1. the aqueous cleavage of the Si-H bond of Si(NH2)3-H (a cluster model of hydrogen-rich nitride or polysilazane) by water, 3 further explicit waters, in pure water, associative path: PBE0-D3(BJ)/SMD//B3LYP-D4 (remark: this method missed its lab check) Gibbs energy of the third intermediate relative to the separated reactants (with the bond broken and a new group on the center, 25 °C) -12.3 kJ/mol, Gibbs energy of the fourth transition state relative to the separated reactants (H transfer, 25 °C) -6.3 kJ/mol, Gibbs energy of the product complex relative to the separated reactants (25 °C) -96.1 kJ/mol
2. monoclinic ZrO₂ (P2₁/c, monoclinic), chromium at the zirconium position, net spin 2 μB at charge 0 and 3 μB at charge -1: r2SCAN + one-dimensional multiphonon theory with HSE06 coupling (remark: such values missed their lab check badly, and real capture can be far faster) direct multiphonon capture cross-section at 300 K (electron capture at charge 0) 2.1e-21 cm²
3. α-cristobalite SiO2(101) with 4.9 single silanols per nm², C atom (in C7H11Ru; bonded to H, 2 C and Ru) of the adsorbed product of the step O-H* + Ru(EtCp)(dmpd) → O-Ru(dmpd)* + EtCpH (dmpd = 2,4-dimethylpentadienyl), coverage 0.61 per nm²: PBEsol ΔSCF on r2SCAN+rVV10 geometries (remark: not checked against measurements; the product may have lower forms) core-level C 1s binding-energy shift (relative to C bonded to H, 2 C and Ru in gaseous Ru(EtCp)(dmpd), 1.42, 1.43 and 2.20 Å from its heavy neighbours) 0.70 eV
4. near-interface N vacancy in Si₂N₂O/Si(001), 2.6 Å into the amorphous Si2N2O from interface 2, at a site bonded to 3 Si: TASK (remark: one site in one model; shallow levels aren't counted; the defect moves or rebonds away from this site; a lower state of another sort isn't counted) stable charge with the Fermi level at the VBM of Si 1 e, stable charge with the Fermi level at the CBM of Si 0.00 e